Task: estimate the GGA-PBEsol result for the step along [001] on the (110) surface of MoSi2 (C11b structure, unreconstructed, one layer high, from the vicinal (210) surface with terraces 6.8 Å wide, mean over the Mo atoms with 8 neighbours within 3.13 Å).
Answer: displacement Δz from the ideal bulk site along the outward normal of the vicinal surface -0.08 Å, mean signed deviation of bond lengths from their bulk values -1.1 % and occupied d-band center relative to the Fermi level -2.33 eV

Q: What does GGA-PBEsol give for the close-packed A-step edge (square microfacet) on the (111) face of cubic aluminum [#225] (unreconstructed, one layer high, from the vicinal (557) surface with terraces 13.9 Å wide, mean over the Al atoms with 9 neighbours within 3.41 Å)?
A: The displacement Δz from the ideal bulk site along the outward normal of the vicinal surface is 0.01 Å and the mean signed deviation of bond lengths from their bulk values is -0.2 %.